{"compound": "Bi₂Ba₂O₂Se₃(0 0 1) surface", "space_group": "C2/m", "system": "top layer half a plane of Se, then Bi, Se and O, from the bulk band edges", "method": "r2SCAN+rVV10", "valence band maximum below the vacuum level [eV]": 5.1}